DFT results

mBEEF run on Hf4NbC2N3 (space group Cm), neutral Hf vacancy (site 4 of 4), 30-atom cell, from the pure elements (remark: doubtful: it includes the strain energy of another functional's geometry) finished: energy of formation = 3.58 eV
hybrid DFT (HSE06) run on Sr4Fe4O11 (space group Cmmm), sulfur dopant on an oxygen site (site 1 of 3), 1 in 22 (remark: not the ground state) finished: DOS within ~0.4 eV of EF = 0.001 states/eV per atom, total magnetic moment per cell = 34 μB, largest local magnetic moment (spin contribution) = 4.123 μB
r2SCAN+rVV10+SOC run on Sc3Pd2In3 (space group P-62m), (10-10) face, 19.2 Å film (remark: doubtful: it includes the strain energy of another functional's geometry) finished: γ_surf = 1.75 J/m2
DFT (PBEsol) run on MgCd2Sn2Se5 (space group R3m) finished: formation energy = -0.61 eV/atom